Simulation summary

We ran harmonic transition-state theory on RPBE//rev-vdW-DF2 on CpTiCl3* + AlH3* → CpTiCl2* + AlH3Cl* on the Al-terminated γ-TiAl(110) surface (remark: a bond is so stretched that an adsorbate may be little more than its pieces; may include the slab's own magnetism; the path may rise further; only an estimate, as no saddle converged; further bonds break past the saddle) and found that its log10 of the backward rate constant in s⁻¹ (300 °C, per site at unit coverages) is 1.3.
We ran DD-RSH-CAM on interstitial Na in tetragonal BaTiO3 [P4mm] (remark: the perfect host is probably unstable at 0 K) and found that its distance from the Na atom to its nearest neighbour, O (charge +1) is 2.05 Å and its distance from the Na atom to its nearest neighbour, O (charge 0) is 2.05 Å.
We ran r2SCAN on an In atom (neighbours O at 2.04, 2.13, 2.25 and 2.40 Å; H at 1.78 Å; nearest metal Ga at 3.05 Å; 1.78 Å from the defect) at interstitial H (charge -1; as H on metal; nearest metals In at 1.8 Å, In at 2.6 Å, In at 3.2 Å, In at 3.4 Å and Ga at 3.4 Å) in a-InGaZnO (In:Ga:Zn = 1:2:1) (remark: not checked against measurements; a learned potential made the glass; usually not the lowest form at this charge; without the cell's charged background, about 0.2 eV higher per unit of positive charge; with the core hole its sign may differ) and found that its initial-state In 1s binding-energy shift (relative to its element's mean in the defect-free film) is 0.35 eV and its initial-state In 1s binding-energy shift (relative to the same atom without the defect) is 0.00 eV.
We ran RPBE on rescaled PBEsol geometries on the solute element Co at the (110)-oriented free surface of Mo (molybdenum) [Im-3m] (unreconstructed, with the step along [1-11], on the vicinal (5 4 -1) surface with terraces 11.5 Å wide, one Co per 8.1 Å of step, with Co in place of a top-layer Mo atom in the terrace's middle) and found that its magnetic moment of Co is 1.3 μB.
We ran HSE06 on r2SCAN geometries on an In atom (neighbours O at 2.07, 2.09, 2.11, 2.12 and 2.30 Å; nearest metal Zn at 3.02 Å; 5.78 Å from the defect) at an O vacancy holding one H (charge 0; as H on metal; the missing O was bonded to 1 Ga and 2 Zn; nearest metals Zn at 1.9 Å, Ga at 1.9 Å, Zn at 2.2 Å, Ga at 2.8 Å and Zn at 2.9 Å) in InGaZnO4 (amorphous) (remark: not checked against measurements; a learned potential made the glass; the structure isn't a minimum in HSE06; this method's Ga and In couplings were 30 to 70% too small in two measured radicals; the isotropic part lacks core polarization; this form is never the stable one in HSE06) and found that its isotropic ¹¹⁵In hyperfine coupling is 29.7 MHz, its principal ¹¹⁵In hyperfine value (smallest in size) is 26.2 MHz, its principal ¹¹⁵In hyperfine value (middle in size) is 26.5 MHz and its principal ¹¹⁵In hyperfine value (largest in size) is 36.4 MHz.
We ran transition-state theory on optB88-vdW//r2SCAN+rVV10 on the reaction Si-H* + aniline → Si-NHPh* + H2 on β-phase Si3N4 (0001) facet with areal densities [Si-H] = 6.0 nm⁻² and [NH] = 6.0 nm⁻² (1.50 nm² cell, gas at 10 Pa) (remark: r2SCAN+rVV10 missed its lab check on sticking probabilities) and found that its Arrhenius activation energy of the reaction from the adsorbed state (250 °C) is 2.25 eV, its log10 of the rate constant of the reaction from the adsorbed state in s⁻¹ (250 °C) is -9.5, its log10 of the reverse rate constant in s⁻¹ (250 °C) is -12.8 and its log10 of the reaction probability per collision (250 °C) is -20.3.
We ran LDA on the antipolar Pbca phase of Hf0.5Zr0.5O2 with Mg substituted on 3.12% of the cation sites and 1.56% of the O sites vacant for charge compensation (clamped to the polar phase's (111) plane at +2% biaxial strain, in its own lowest orientation, one quasi-random Zr16Hf15MgO63 cell) (remark: not checked against measurements) and found that its shortest edge of the pseudocubic cell is 5.023 Å, its middle edge of the pseudocubic cell is 5.059 Å and its longest edge of the pseudocubic cell is 5.239 Å.
When the reaction of aqueous HF2⁻ with Si(OSiH3)(SiH3)2-H (a cluster model of the native oxide on silicon) that breaks the Si-H bond (3 further explicit waters, etchant at 1 mol/L, associative path) is calculated with ωB97M-V/C-PCM//B3LYP-D4 (remark: this method missed its lab check; rough, as its top isn't a saddle), the Gibbs energy barrier at 25 °C (largest rise from the reactants or any minimum reached first) is 91.9 kJ/mol and the log10 of the Eyring rate per bond in s⁻¹ (25 °C, 1 mol/L of etchant) is -3.3.